Relaxed structures from a DFT study of interstitial O near the interface of Al2O3 on GaN(0001)

They can include metastable forms and reference structures, such as a clean host or a free molecule. Learned potentials proposed many of the starting structures, and made any amorphous part.

A periodic cell (Al52Ga75H4N75O80), relaxed in r2SCAN:
286
Lattice="11.4785 0 0 -0.4415 11.47 0 -0.3313 -0.3754 23.6772" pbc="T T T"
N 5.586 3.222 0.025
N 7.857 5.46 0.041
N 0.781 10.046 0.024
N 2.516 3.958 0.064
N 0.31 1.642 0.222
N 8.704 2.405 0.168
N 4.724 6.234 0.166
N 6.94 8.52 0.152
N 3.883 9.332 0.172
N 6.509 0.133 0.255
N 10.926 4.692 0.316
N 1.654 7.007 0.268
N 10.011 7.831 0.328
N 9.126 10.864 0.308
Ga 5.144 1.456 0.692
Ga 2.132 2.163 0.712
Ga 7.348 3.716 0.723
Ga 2.523 10.595 0.729
Ga 4.291 4.442 0.763
Ga 1.245 5.203 0.839
Ga 9.55 6.007 0.784
Ga 6.534 6.716 0.767
Ga 3.446 7.54 0.8
Ga 0.327 8.313 0.831
Ga 5.64 9.788 0.826
Ga 10.953 11.282 0.803
Ga 8.259 0.681 0.897
Ga 10.431 2.903 0.853
Ga 8.65 9.059 0.906
N 5.165 1.415 2.681
N 2.092 2.172 2.685
N 7.381 3.702 2.708
N 4.286 4.462 2.726
N 9.602 5.979 2.749
N 6.515 6.755 2.732
N 3.418 7.535 2.748
N 2.522 10.595 2.702
N 8.261 0.656 2.815
N 10.474 2.92 2.789
N 1.224 5.228 2.784
N 0.339 8.299 2.776
N 8.698 9.062 2.828
N 5.626 9.823 2.766
N 10.935 11.337 2.751
Ga 3.411 0.905 3.349
Ga 5.619 3.19 3.347
Ga 6.479 0.149 3.385
Ga 0.341 1.654 3.385
Ga 8.696 2.447 3.412
Ga 2.536 3.941 3.386
Ga 10.928 4.716 3.401
Ga 7.83 5.475 3.371
Ga 4.743 6.248 3.358
Ga 1.658 7.017 3.403
Ga 10.043 7.771 3.389
Ga 6.932 8.538 3.414
Ga 3.846 9.327 3.369
Ga 0.78 10.078 3.405
Ga 9.161 10.851 3.417
N 6.493 0.155 5.333
N 3.403 0.909 5.311
N 0.33 1.662 5.34
N 5.622 3.2 5.308
N 2.523 3.953 5.342
N 7.83 5.492 5.324
N 4.739 6.266 5.316
N 10.043 7.78 5.345
N 3.845 9.331 5.325
N 8.712 2.441 5.361
N 10.922 4.722 5.355
N 1.646 7.018 5.353
N 6.943 8.563 5.357
N 0.765 10.078 5.351
N 9.163 10.855 5.364
Ga 4.297 4.477 5.936
Ga 8.263 0.651 5.981
Ga 5.163 1.423 5.958
Ga 2.086 2.172 5.988
Ga 10.487 2.936 5.988
Ga 7.382 3.716 5.97
Ga 1.205 5.236 5.993
Ga 9.591 5.999 5.974
Ga 6.51 6.771 5.957
Ga 3.413 7.543 5.956
Ga 0.324 8.295 5.992
Ga 8.725 9.063 5.98
Ga 5.61 9.844 5.969
Ga 2.524 10.602 5.977
Ga 10.93 11.355 6.003
N 8.266 0.648 7.934
N 5.15 1.434 7.905
N 2.075 2.179 7.948
N 10.493 2.933 7.948
N 7.388 3.721 7.921
N 4.295 4.495 7.881
N 9.585 6.001 7.924
N 6.522 6.796 7.903
N 3.407 7.556 7.906
N 0.325 8.293 7.947
N 8.744 9.07 7.931
N 5.61 9.867 7.919
N 2.51 10.609 7.927
N -0.098 -0.12 7.956
N 1.195 5.242 7.965
Ga 5.609 3.214 8.518
Ga 2.55 3.964 8.54
Ga 4.75 6.285 8.493
Ga 6.957 8.6 8.52
Ga 3.841 9.347 8.543
Ga 6.483 0.191 8.573
Ga 3.401 0.908 8.585
Ga 0.32 1.648 8.623
Ga 8.713 2.432 8.552
Ga 10.883 4.729 8.581
Ga 7.822 5.511 8.567
Ga 1.658 7.039 8.577
Ga 10.044 7.768 8.589
Ga 0.768 10.063 8.617
Ga 9.171 10.859 8.587
N 4.765 6.314 10.415
N 6.449 0.256 10.527
N 3.371 0.909 10.542
N 8.714 2.439 10.491
N 5.601 3.239 10.451
N 2.58 3.969 10.5
N 7.795 5.52 10.531
N 10.047 7.739 10.543
N 6.969 8.659 10.453
N 3.833 9.371 10.482
N 9.193 10.877 10.533
N 0.309 1.623 10.611
N 10.855 4.731 10.555
N 1.682 7.02 10.563
N 0.779 10.009 10.583
Ga 1.203 5.208 10.998
Ga 10.45 2.918 11.143
Ga 7.368 3.707 11.051
Ga 4.352 4.555 11.069
Ga 6.496 6.861 11.077
Ga 3.475 7.584 11.083
Ga 8.755 9.1 11.096
Ga 5.612 9.917 11.057
Ga 8.254 0.657 11.191
Ga 5.091 1.523 11.196
Ga 2.085 2.201 11.159
Ga 0.318 8.226 11.249
Ga 2.514 10.597 11.216
Ga 9.52 6.006 11.279
Ga -0.532 11.266 11.298
H 8.286 0.587 12.723
O 1.073 5.027 12.83
O 6.604 7.378 12.84
O 7.284 3.351 12.876
O 4.775 4.805 12.908
O 3.909 7.538 12.876
O 9.081 8.971 12.925
O 5.346 10.003 12.875
O 4.638 2.026 12.98
O 1.797 2.419 12.987
O 10.379 3.009 13.086
O 9.045 6.124 13.146
O -0.248 10.737 13.096
O 2.56 10.83 13.101
O 0.209 7.858 13.151
Al 8.162 7.672 13.669
Al 5.588 3.35 13.758
Al 0.521 3.572 13.761
Al 5.326 8.391 13.801
Al 8.711 2.926 13.893
Al 4.042 6.096 13.896
Al 0.82 6.387 13.928
Al 4.168 10.868 13.945
Al 10.577 9.229 14.067
Al 1.125 11.143 14.32
Al 2.945 2.366 14.364
O 8.634 1.347 14.743
O 2.433 6.227 14.698
O 6.974 8.628 14.847
O -0.279 5.25 14.857
Al 9.354 5.742 14.93
O 5.524 0.503 14.975
O 4.113 3.61 14.994
O 4.297 9.424 14.982
O 5.089 6.866 15.06
O 9.633 7.635 15.108
O 0.392 0.766 15.222
O 3.035 0.754 15.213
O 6.641 2.998 15.222
O 8.954 4.037 15.195
O 0.698 9.609 15.203
O 9.435 10.282 15.21
O 1.41 3.125 15.277
Al 10.111 0.542 15.402
Al 7.013 1.193 15.575
O 7.544 5.967 15.685
Al 7.966 9.65 15.928
Al 6.504 7.337 16.13
Al 7.425 4.252 16.287
Al 2.463 6.599 16.42
Al 4.496 0.867 16.485
Al 0.614 2.056 16.522
O 7.259 11.105 16.54
Al 4.264 3.987 16.718
Al -0.086 5.221 16.655
O 0.744 6.756 16.731
Al 4.117 9.196 16.674
O 10.291 1.659 16.792
O 2.64 8.284 16.821
Al 0.95 9.017 16.851
O 9.779 5.869 17.017
Al 9.619 7.66 17.029
O 7.962 8.298 17.085
O 6.163 1.45 17.191
O 3.843 2.36 17.328
O 5.869 4.537 17.347
O 3.197 5.313 17.333
O 5.346 8.059 17.358
O 10.722 8.994 17.404
O 4.023 10.786 17.45
O 0.193 3.724 17.51
O 8.451 3.913 17.793
Al 9.439 2.525 18.046
Al 7.127 0.345 18.061
O 1.278 1.479 18.167
O 1.561 9.906 18.396
O 8.461 1.207 18.745
Al 9.036 5.473 18.739
O 9.709 7.314 19.005
Al 3.697 2.356 19.11
Al 0.778 2.982 19.066
Al 5.073 7.663 19.068
Al 10.249 9.363 19.096
Al 1.521 -0.019 19.2
O 2.477 3.658 19.165
Al 5.943 4.659 19.165
Al 2.902 5.377 19.327
O 8.646 10.172 19.339
O 5.901 10.79 19.252
O -0.669 11.109 19.29
O 4.644 5.981 19.407
O 1.625 6.67 19.382
O 3.745 8.81 19.385
Al 4.086 10.648 19.352
O 3.39 0.617 19.528
O 10.456 2.377 19.53
Al 1.932 8.486 19.602
Al 9.797 0.51 19.693
O 5.142 3.174 19.725
O 10.52 5.031 19.697
O 7.51 5.305 19.712
Al -0.216 6.748 19.936
O 6.501 8.084 19.939
Al 7.1 9.684 19.882
O 0.138 8.64 20.003
O 0.798 3.168 20.867
Al 10.513 3.755 20.988
O 1.595 -0.306 21.105
O 3.006 5.112 21.272
O 3.956 10.603 21.297
O 9.297 0.625 21.425
O 8.739 3.633 21.438
O 2.047 8.626 21.428
O 6.587 1.745 21.52
O 3.484 2.274 21.492
Al 5.294 2.883 21.65
O 5.813 4.731 21.591
O -0.435 6.74 21.647
O 7.228 9.738 21.648
Al 3.161 0.438 21.684
Al 7.615 5.106 21.67
O 8.053 6.898 21.747
O 4.824 7.603 21.725
O 10.002 9.317 21.724
Al 0.455 9.525 21.728
Al 2.218 3.591 21.842
Al 6.639 8.031 21.89
Al 8.202 1.997 21.978
Al 4.453 5.851 21.977
Al 3.655 8.973 21.992
Al 9.659 7.558 22.173
Al 8.741 10.471 22.169
O -0.405 4.098 22.639
H 6.225 -0.227 22.91
H -0.053 1.279 22.879
H 1.208 6.631 22.926
N 3.076 0.494 23.646

A periodic cell (Al52Ga75H4N75O80, charge -2), relaxed in r2SCAN:
286
Lattice="11.4785 0 0 -0.4415 11.47 0 -0.3313 -0.3754 23.6772" pbc="T T T"
N 0.751 9.955 0.014
N 2.497 3.942 0.081
N 7.855 5.425 0.06
N 4.75 6.21 0.145
N 0.301 1.578 0.203
N 8.651 2.312 0.174
N 10.901 4.601 0.185
N 6.893 8.536 0.209
N 3.852 9.302 0.19
N 6.476 0.098 0.272
N 1.653 6.946 0.294
N 10.008 7.734 0.29
N 9.125 10.793 0.292
Ga 5.119 1.434 0.662
Ga 2.122 2.127 0.681
Ga 7.327 3.675 0.676
Ga 4.285 4.424 0.738
Ga 6.555 6.696 0.75
Ga 2.477 10.556 0.702
Ga 10.401 2.849 0.808
Ga 1.171 5.135 0.8
Ga 9.565 5.914 0.785
Ga 3.446 7.493 0.784
Ga 0.296 8.243 0.825
Ga 10.947 11.213 0.772
Ga 8.246 0.598 0.893
Ga 8.66 8.98 0.864
Ga 5.597 9.77 0.868
N 5.151 1.386 2.677
N 2.077 2.138 2.673
N 7.367 3.663 2.698
N 4.274 4.437 2.718
N 6.506 6.724 2.736
N 3.408 7.496 2.747
N 2.501 10.56 2.699
N 10.924 11.295 2.738
N 8.25 0.603 2.821
N 10.46 2.875 2.759
N 1.19 5.183 2.758
N 9.591 5.938 2.767
N 0.322 8.255 2.784
N 8.696 9.016 2.814
N 5.6 9.795 2.804
Ga 3.397 0.871 3.33
Ga 5.607 3.161 3.329
Ga 4.738 6.218 3.349
Ga 6.462 0.125 3.385
Ga 0.327 1.614 3.359
Ga 8.682 2.406 3.384
Ga 2.519 3.91 3.356
Ga 10.907 4.667 3.386
Ga 7.816 5.436 3.356
Ga 1.643 6.969 3.379
Ga 10.029 7.727 3.386
Ga 6.927 8.506 3.399
Ga 3.819 9.291 3.366
Ga 0.765 10.037 3.393
Ga 9.156 10.802 3.401
N 6.487 0.13 5.339
N 3.397 0.881 5.305
N 0.325 1.631 5.329
N 8.711 2.411 5.348
N 5.617 3.173 5.304
N 2.518 3.926 5.327
N 7.824 5.462 5.323
N 4.736 6.239 5.316
N 1.641 6.981 5.343
N 3.834 9.301 5.33
N 10.918 4.686 5.353
N 10.038 7.747 5.35
N 6.941 8.535 5.355
N 0.759 10.047 5.35
N 9.162 10.822 5.36
Ga 4.291 4.45 5.927
Ga 6.508 6.743 5.95
Ga 3.406 7.511 5.949
Ga 8.263 0.623 5.969
Ga 5.156 1.399 5.952
Ga 2.081 2.146 5.976
Ga 10.484 2.903 5.983
Ga 7.381 3.685 5.959
Ga 1.2 5.203 5.985
Ga 9.588 5.965 5.968
Ga 0.322 8.262 5.982
Ga 8.722 9.033 5.976
Ga 5.605 9.814 5.957
Ga 2.517 10.577 5.973
Ga 10.927 11.327 5.996
N 8.273 0.627 7.927
N 5.154 1.414 7.903
N 2.079 2.161 7.944
N 7.398 3.699 7.917
N 4.297 4.474 7.878
N 9.592 5.976 7.925
N 6.525 6.774 7.901
N 3.409 7.533 7.904
N 0.331 8.269 7.943
N 8.748 9.047 7.931
N 5.612 9.843 7.91
N 2.514 10.591 7.928
N 10.501 2.909 7.951
N 1.199 5.218 7.964
N -0.532 11.333 7.956
Ga 5.617 3.196 8.513
Ga 2.555 3.942 8.548
Ga 4.753 6.264 8.493
Ga 6.958 8.58 8.519
Ga 3.846 9.325 8.54
Ga 6.49 0.167 8.562
Ga 3.406 0.893 8.59
Ga 0.331 1.63 8.634
Ga 8.722 2.41 8.554
Ga 10.89 4.707 8.589
Ga 7.827 5.492 8.567
Ga 1.661 7.015 8.578
Ga 10.05 7.745 8.588
Ga 0.773 10.041 8.615
Ga 9.176 10.839 8.581
N 5.623 3.232 10.441
N 4.775 6.301 10.416
N 6.469 0.236 10.511
N 3.39 0.902 10.546
N 8.735 2.424 10.496
N 2.593 3.955 10.51
N 7.806 5.513 10.532
N 10.06 7.725 10.541
N 6.974 8.65 10.45
N 3.842 9.353 10.478
N 9.205 10.864 10.525
N 0.334 1.612 10.63
N 10.87 4.719 10.567
N 1.691 7.004 10.562
N 0.79 9.991 10.579
Ga 1.218 5.195 11.023
Ga 7.388 3.696 11.054
Ga 4.371 4.539 11.079
Ga 6.503 6.854 11.088
Ga 3.482 7.569 11.092
Ga 8.763 9.086 11.092
Ga 5.616 9.909 11.075
Ga 8.266 0.64 11.193
Ga 5.129 1.508 11.19
Ga 2.112 2.191 11.204
Ga 10.471 2.907 11.166
Ga 2.528 10.585 11.212
Ga 9.529 5.999 11.294
Ga 0.33 8.21 11.26
Ga -0.521 11.25 11.296
H 8.282 0.557 12.724
O 6.598 7.404 12.839
O 7.331 3.368 12.879
O 4.801 4.799 12.909
O 1.114 5.038 12.856
O 3.896 7.524 12.887
O 9.088 8.962 12.913
O 5.31 10.027 12.883
O 4.755 1.989 12.961
O 1.848 2.451 13.034
O 10.413 3.021 13.1
O 9.05 6.13 13.148
O -0.249 10.729 13.089
O 2.553 10.827 13.081
O 0.234 7.844 13.159
Al 8.157 7.68 13.68
Al 5.632 3.339 13.769
Al 0.539 3.599 13.821
Al 5.302 8.42 13.823
Al 8.742 2.949 13.919
Al 4.058 6.084 13.92
Al 0.86 6.388 13.973
Al 4.146 10.945 13.984
Al 10.578 9.212 14.078
Al 1.139 11.141 14.296
Al 2.921 2.402 14.483
O 8.697 1.361 14.74
O 2.465 6.211 14.759
O 6.981 8.661 14.845
O -0.253 5.24 14.868
Al 9.374 5.768 14.949
O 5.604 0.517 14.994
O 4.171 3.631 15
O 5.113 6.885 15.048
O 4.273 9.46 14.995
O 9.656 7.661 15.087
O 3.138 0.729 15.16
O 0.468 0.78 15.212
O 6.708 3.026 15.233
O 9.006 4.056 15.212
O 0.715 9.614 15.185
O 9.451 10.287 15.19
O 1.438 3.13 15.341
Al 10.184 0.538 15.39
Al 7.082 1.213 15.598
O 7.551 5.978 15.647
Al 7.98 9.68 15.938
Al 6.525 7.352 16.128
Al 7.498 4.272 16.343
Al 4.576 0.89 16.505
Al 2.46 6.554 16.507
O 7.311 11.145 16.563
Al 0.676 2.035 16.655
Al 4.384 4.006 16.746
Al -0.13 5.172 16.704
Al 4.1 9.217 16.698
O 10.358 1.543 16.82
O 0.759 6.647 16.805
O 2.621 8.273 16.824
Al 0.972 9.122 16.86
O 9.751 5.908 16.972
Al 9.634 7.676 17.043
O 7.977 8.306 17.067
O 6.217 1.497 17.202
O 3.85 2.4 17.258
O 5.347 8.066 17.329
O 5.959 4.557 17.41
O 3.251 5.259 17.4
O 10.737 9.004 17.377
O 4.071 10.823 17.446
O 0.08 3.63 17.492
O 8.582 3.913 17.8
Al 9.587 2.525 18.042
Al 7.199 0.413 18.092
O 1.567 1.47 18.14
O 1.619 9.993 18.33
O 8.52 1.273 18.773
Al 9.155 5.479 18.789
Al 3.286 2.338 18.944
O 9.737 7.324 19.04
Al 5.09 7.713 19.05
Al 10.239 9.405 19.082
Al 1.518 0.015 19.217
O -0.665 11.126 19.194
Al 5.933 4.664 19.29
O 3.8 8.903 19.323
O 8.639 10.193 19.31
O 5.939 10.876 19.26
Al 0.347 3.572 19.39
O 2.162 3.738 19.363
O 10.905 5.15 19.363
Al 2.95 5.384 19.392
O 4.675 6.044 19.442
O 1.778 6.761 19.381
Al 4.147 10.73 19.373
O 10.6 2.29 19.497
Al 2.014 8.586 19.54
O 3.466 0.651 19.585
Al 9.872 0.579 19.712
O 4.821 3.271 19.657
O 7.596 5.259 19.708
O 0.207 8.7 19.84
Al -0.066 6.837 19.899
O 6.48 8.168 19.923
Al 7.103 9.747 19.898
O 1.58 -0.246 21.056
O 0.493 3.632 21.324
O 3.056 5.139 21.31
O 3.994 10.626 21.333
O 9.293 0.551 21.426
O 6.508 1.748 21.421
O 2.099 8.687 21.356
Al 5.202 2.881 21.53
O 5.87 4.709 21.475
Al 3.125 0.438 21.638
O 3.371 2.289 21.559
O 8.791 3.413 21.56
Al 7.811 5.178 21.627
O 9.617 5.609 21.582
O 9.921 9.206 21.627
O -0.067 7.23 21.68
O 4.797 7.641 21.736
Al 0.355 9.108 21.721
O 7.145 9.833 21.669
O 7.842 7.043 21.811
Al 2.207 3.647 21.857
Al 4.537 5.86 21.946
Al 6.548 8.145 21.928
Al 8.131 1.866 21.955
Al 10.381 4.122 21.99
Al 3.649 9.011 22.011
Al 9.636 7.32 22.077
Al 8.747 10.394 22.14
H 6.191 -0.303 22.927
H -0.051 1.171 22.858
H 1.207 6.622 22.95
N 3.055 0.453 23.648
N 5.229 2.822 23.674

A periodic cell (Al52Ga75H4N75O80, charge +1, net moment 1 μB), relaxed in r2SCAN:
286
Lattice="11.4785 0 0 -0.4415 11.47 0 -0.3313 -0.3754 23.6772" pbc="T T T"
N 5.582 3.217 0.018
N 2.502 3.964 0.038
N 7.873 5.445 0.043
N 0.781 10.049 0.022
N 6.505 0.127 0.246
N 0.308 1.651 0.189
N 8.681 2.388 0.154
N 10.983 4.7 0.232
N 4.729 6.232 0.165
N 6.948 8.513 0.15
N 3.887 9.335 0.168
N 1.667 7.021 0.267
N 10.023 7.814 0.323
N 9.128 10.859 0.302
Ga 5.142 1.449 0.691
Ga 2.137 2.164 0.703
Ga 7.335 3.705 0.726
Ga 2.527 10.596 0.73
Ga 10.397 2.863 0.819
Ga 4.293 4.44 0.757
Ga 9.494 6.048 0.842
Ga 6.529 6.717 0.772
Ga 3.462 7.551 0.805
Ga 0.337 8.322 0.836
Ga 5.642 9.784 0.826
Ga 10.954 11.28 0.8
Ga 8.249 0.661 0.897
Ga 1.31 5.233 0.869
Ga 8.652 9.059 0.906
N 5.167 1.414 2.675
N 2.094 2.177 2.671
N 10.481 2.939 2.738
N 7.381 3.702 2.702
N 4.286 4.463 2.716
N 6.52 6.753 2.73
N 3.423 7.537 2.748
N 2.525 10.597 2.699
N 10.936 11.345 2.741
N 8.266 0.658 2.81
N 1.229 5.233 2.785
N 9.606 5.981 2.76
N 0.343 8.303 2.775
N 8.704 9.061 2.824
N 5.632 9.823 2.762
Ga 3.414 0.905 3.348
Ga 5.617 3.187 3.349
Ga 6.481 0.15 3.388
Ga 0.345 1.66 3.374
Ga 8.698 2.45 3.405
Ga 2.543 3.938 3.393
Ga 10.936 4.718 3.409
Ga 7.821 5.47 3.386
Ga 4.745 6.248 3.363
Ga 1.666 7.029 3.414
Ga 10.053 7.785 3.406
Ga 6.936 8.539 3.418
Ga 3.851 9.331 3.374
Ga 0.785 10.086 3.407
Ga 9.165 10.853 3.42
N 6.496 0.157 5.331
N 3.404 0.912 5.305
N 0.329 1.668 5.324
N 8.72 2.445 5.347
N 5.625 3.201 5.304
N 2.526 3.956 5.339
N 10.926 4.723 5.349
N 7.833 5.493 5.326
N 4.743 6.267 5.314
N 10.047 7.782 5.348
N 3.849 9.333 5.324
N 0.767 10.082 5.348
N 1.649 7.021 5.354
N 6.946 8.564 5.356
N 9.166 10.857 5.36
Ga 4.301 4.478 5.941
Ga 8.266 0.653 5.981
Ga 5.165 1.425 5.96
Ga 2.087 2.173 5.989
Ga 10.49 2.937 5.993
Ga 7.385 3.714 5.972
Ga 1.21 5.238 5.999
Ga 9.595 6.001 5.981
Ga 6.512 6.773 5.963
Ga 3.418 7.546 5.962
Ga 0.329 8.3 5.999
Ga 8.727 9.066 5.986
Ga 5.614 9.846 5.974
Ga 2.526 10.605 5.981
Ga 10.932 11.359 6.003
N 8.269 0.65 7.93
N 5.152 1.435 7.904
N 2.075 2.181 7.944
N 10.495 2.934 7.945
N 7.391 3.721 7.918
N 4.298 4.495 7.881
N 9.588 6.002 7.924
N 6.524 6.796 7.903
N 3.41 7.558 7.907
N 0.329 8.295 7.949
N 8.746 9.072 7.931
N 5.613 9.868 7.919
N 2.512 10.61 7.926
N -0.095 -0.117 7.952
N 1.197 5.244 7.964
Ga 5.611 3.214 8.521
Ga 2.552 3.964 8.543
Ga 4.752 6.286 8.497
Ga 6.96 8.601 8.524
Ga 3.843 9.349 8.547
Ga 6.486 0.192 8.575
Ga 3.403 0.91 8.588
Ga 0.322 1.649 8.626
Ga 8.716 2.433 8.554
Ga 10.886 4.73 8.585
Ga 7.824 5.511 8.568
Ga 1.661 7.04 8.581
Ga 10.047 7.77 8.592
Ga 0.771 10.067 8.621
Ga 9.173 10.862 8.588
N 4.766 6.314 10.417
N 6.451 0.257 10.528
N 3.372 0.911 10.542
N 8.716 2.441 10.491
N 5.603 3.24 10.452
N 2.581 3.969 10.501
N 7.797 5.52 10.53
N 10.05 7.741 10.543
N 6.971 8.658 10.454
N 3.834 9.372 10.485
N 9.195 10.879 10.533
N 0.311 1.624 10.611
N 10.858 4.731 10.555
N 1.684 7.021 10.564
N 0.781 10.011 10.585
Ga 1.205 5.209 11.001
Ga 10.452 2.918 11.144
Ga 7.369 3.707 11.053
Ga 4.353 4.555 11.071
Ga 6.498 6.86 11.077
Ga 3.476 7.585 11.086
Ga 8.758 9.102 11.096
Ga 5.615 9.918 11.057
Ga 8.256 0.659 11.193
Ga 5.092 1.524 11.198
Ga 2.086 2.202 11.162
Ga 2.516 10.6 11.219
Ga 9.522 6.007 11.275
Ga 0.32 8.227 11.25
Ga -0.531 11.268 11.301
H 8.293 0.594 12.725
O 1.077 5.027 12.832
O 6.601 7.375 12.841
O 7.285 3.35 12.878
O 4.773 4.802 12.911
O 3.905 7.534 12.881
O 9.082 8.972 12.925
O 5.351 9.999 12.876
O 4.636 2.026 12.982
O 1.795 2.418 12.991
O 10.379 3.008 13.087
O 9.043 6.124 13.141
O -0.247 10.739 13.1
O 2.564 10.837 13.107
O 0.212 7.859 13.153
Al 8.161 7.673 13.664
Al 5.587 3.349 13.757
Al 0.521 3.572 13.761
Al 5.324 8.386 13.799
Al 8.713 2.921 13.89
Al 4.039 6.092 13.899
Al 0.825 6.387 13.929
Al 4.175 10.862 13.941
Al 10.579 9.229 14.063
Al 1.127 11.144 14.324
Al 2.943 2.366 14.365
O 2.434 6.218 14.71
O 8.632 1.347 14.752
O 6.973 8.625 14.847
O -0.281 5.252 14.858
Al 9.355 5.738 14.916
O 5.515 0.501 14.98
O 4.11 3.608 14.999
O 4.295 9.419 14.98
O 5.087 6.859 15.066
O 9.635 7.63 15.104
O 0.394 0.764 15.229
O 3.025 0.765 15.229
O 6.636 2.998 15.225
O 8.955 4.035 15.194
O 0.704 9.607 15.206
O 9.435 10.28 15.216
O 1.403 3.13 15.283
Al 10.113 0.54 15.401
Al 7.005 1.194 15.574
O 7.548 5.968 15.688
Al 7.959 9.653 15.925
Al 6.504 7.336 16.127
Al 7.426 4.253 16.278
Al 2.463 6.585 16.432
Al 4.483 0.867 16.486
Al 0.618 2.054 16.526
O 7.249 11.106 16.541
Al 4.267 3.981 16.718
Al -0.086 5.212 16.654
O 0.747 6.743 16.746
Al 4.117 9.192 16.671
O 10.295 1.654 16.799
O 2.645 8.271 16.834
Al 0.956 9.009 16.848
O 9.782 5.869 17.025
Al 9.619 7.66 17.005
O 7.965 8.302 17.085
O 6.149 1.453 17.194
O 3.827 2.366 17.346
O 5.868 4.539 17.346
O 3.183 5.288 17.362
O 5.348 8.059 17.36
O 10.729 8.981 17.402
O 0.198 3.723 17.528
O 4.017 10.782 17.452
O 8.446 3.914 17.793
Al 9.427 2.519 18.033
Al 7.114 0.344 18.058
O 1.274 1.479 18.189
O 1.563 9.898 18.401
O 8.454 1.204 18.745
Al 9.029 5.482 18.725
O 9.703 7.316 19.014
Al 3.687 2.35 19.12
Al 0.76 2.97 19.087
Al 5.074 7.659 19.065
Al 10.246 9.349 19.086
Al 1.517 -0.029 19.201
Al 5.943 4.656 19.156
O 2.443 3.642 19.25
Al 2.901 5.374 19.325
O 8.645 10.164 19.341
Al 4.084 10.641 19.348
O 5.899 10.782 19.251
O -0.673 11.1 19.287
O 4.647 5.977 19.415
O 1.623 6.664 19.389
O 3.747 8.803 19.397
O 3.387 0.611 19.538
O 10.446 2.384 19.529
Al 1.935 8.48 19.602
Al 9.781 0.481 19.679
O 5.126 3.185 19.73
O 10.51 5.034 19.697
O 7.516 5.283 19.724
Al -0.215 6.753 19.916
O 6.505 8.069 19.939
Al 7.096 9.672 19.873
O 0.137 8.637 20.005
Al 10.469 3.732 20.923
O 0.733 3.163 20.96
O 1.588 -0.306 21.107
O 3.01 5.123 21.278
O 3.959 10.599 21.298
O 9.294 0.614 21.417
O 2.045 8.623 21.43
O 6.571 1.733 21.501
O 3.485 2.267 21.492
O 8.75 3.602 21.46
Al 5.292 2.882 21.645
O 5.82 4.726 21.607
O -0.431 6.749 21.634
O 7.226 9.73 21.642
Al 3.162 0.428 21.676
Al 7.615 5.1 21.662
O 4.829 7.602 21.73
O 10.002 9.309 21.73
Al 0.457 9.525 21.725
Al 2.247 3.588 21.81
O 8.055 6.887 21.751
Al 6.639 8.026 21.885
Al 8.181 1.964 21.965
Al 4.461 5.854 21.974
Al 3.656 8.97 21.986
Al 9.655 7.558 22.164
Al 8.738 10.46 22.161
O 10.975 4.443 22.604
H -0.036 1.247 22.845
H 6.218 -0.237 22.901
H 1.234 6.638 22.924
N 3.074 0.494 23.64
